First-principles data

HSE06 on r2SCAN geometries predicts that an O atom (bonded to 4 Zn; 3.44 Å from the defect) at interstitial H (charge -1; as H on metal; nearest metals Zn at 1.6 Å, Zn at 1.7 Å, Ga at 3.3 Å, Zn at 3.4 Å and Zn at 3.5 Å) in amorphous gallium-zinc oxide (1:5 Ga:Zn) (remark: such values missed their lab check; a learned potential made the glass; usually not the lowest form at this charge; includes a lasting rearrangement of the glass) has a quadrupole coupling C_Q of ¹⁷O of 1.42 MHz.
HSE06 on r2SCAN geometries gives an O atom (bonded to 4 In at 2.12 to 2.40 Å) in amorphous indium-zinc oxide (5:1 In:Zn) (melt-quench model no. 7, without defects) (remark: such values missed their lab check; a learned potential made the glass) a quadrupole coupling C_Q of ¹⁷O of 2.82 MHz.
HSE06 ΔSCF on r2SCAN geometries gives the Ca_Al-Si_Al associate in wurtzite aluminum nitride in P63mc, hexagonal (charge 0, atom: N with 1 Si at 1.71 Å, 2 Al at 1.87 to 1.89 Å and 1 Ca at 2.23 Å, 1.7 Å from the defect) (remark: such values missed their lab check) a core-level N 1s binding-energy shift (relative to the perfect crystal) of -0.12 eV.
r2SCAN+rVV10//rev-vdW-DF2 gives SiH3N(CH3)2/Si-terminated NbSi2(10-12) with an F precoverage of 16.3 nm⁻² (supercell area of 1.53 nm²) (remark: the same calculation in rev-vdW-DF2 missed its lab check on clean surfaces; the surface itself rearranges; it may split as it lands; the layer has a lower arrangement that the search missed; may include a further rebuilding of the surface) an adsorption energy (negative if bound) of -0.52 eV.
r²SCAN gives dissolved Fe in Ag in Fm-3m (remark: this method missed its lab check on differences between solutes) an equilibrium activation energy of diffusion by vacancies, from its most stable site of 1.52 eV.
RPBE-D3//r2SCAN+rVV10 predicts that NH2 on fluorinated α-Al2O3(1-102) with a terminal F coverage of 8.2 nm⁻² and a bridging F coverage of 8.2 nm⁻² (adsorbed without dissociation, 0.82/nm²) (remark: not checked against measurements; the surface is metastable, as it has a lower form; a bond of the surface opens) has an adsorption energy (negative if bound) of -1.81 eV.
r²SCAN gives an In atom (bonded to 6 O at 2.06 to 2.61 Å) in amorphous In-Zn oxide (In:Zn = 1:2) (defect-free, quenched sample 6) (remark: such values missed their lab check, which had only other elements; a learned potential made the glass) a quadrupole coupling C_Q of ¹¹⁵In of -226 MHz and a field-gradient asymmetry η of 0.23.
HSE06 on r2SCAN geometries predicts that an O atom (bonded to 2 Ga; 3.96 Å from the defect) at interstitial H (charge +1; as a hydroxyl; nearest metals Ga at 2.5 Å, Ga at 2.5 Å, Ga at 2.8 Å, Ga at 2.9 Å and Ga at 3.2 Å) in amorphous-phase Ga2O3 (remark: such values missed their lab check; a learned potential made the glass; includes a lasting rearrangement of the glass; the sign means little, as η is near 1) has a quadrupole coupling C_Q of ¹⁷O of -5.77 MHz.